formula  space group  system  method  remark  result
Sr2LaFe3O9  P-3c1  -  r2SCAN+U  -  decomposition energy per O2 released 1.47 eV per molecule; first-step weight loss due to O2 release 1.9 %
double perovskite LiBa2IO6  -  -  r²SCAN  -  decomposition energy per O2 released 2.84 eV per molecule; first-step weight loss due to O2 release 12.7 %
copper metasilicate (CuSiO3)  Pmma, #51  -  vdW-DF3-opt2  the crystal is unstable  decomposition energy per O2 released 1.11 eV per molecule
Li7Co3O10  C2/m, #12  species: O2, start: crystal  r2SCAN+U  the crystal is unstable  decomposition energy per O2 released -0.52 eV per molecule